First-principles data

r2SCAN run on orthorhombic Ga₃AlSb₄ (Amm2, #38), tin dopant on an antimony site (next to 4 Ga), 1-in-16 replacement finished: substitution energy E_sub = 0.82 eV
r2SCAN run on monoclinic BaSb₃ (C2/m, #12), tin dopant on an antimony site (3-fold site), 1-in-24 replacement finished: substitution energy E_sub = 0.04 eV
r2SCAN+SOC run on orthorhombic SrLaCuTe₃ (Cmcm, #63), zinc dopant on a copper site, 1-in-6 replacement (remark: doubtful: it includes the strain energy of another functional's geometry) finished: substitution energy E_sub = 0.44 eV
r2SCAN+SOC run on ScAgZrSe4 (Imma), Al substituting for Sc, 1 in 4 (remark: doubtful: it includes the strain energy of another functional's geometry) finished: substitution energy E_sub = 2.86 eV
PBEsol run on triclinic Nb₃Ni₅Sb₅ (P1, #1), titanium dopant on a niobium site (site 1 of 2), 1-in-6 replacement finished: substitution energy E_sub = -0.46 eV
PBEsol run on orthorhombic PuRuB₄ (Cmmm, #65), scandium dopant on a plutonium site, 1-in-4 replacement (remark: not the ground state) finished: substitution energy E_sub = -0.23 eV
SevenNet-l3i5 (machine-learned potential) run on tetragonal Nb₃Au₂ (I4/mmm, #139), germanium dopant on a gold site, 1-in-10 replacement finished: substitution energy E_sub = 0.08 eV
PBEsol run on Fe3C-type Pt₃Si, arsenic dopant on a silicon site, 1-in-8 replacement finished: substitution energy E_sub = 1.96 eV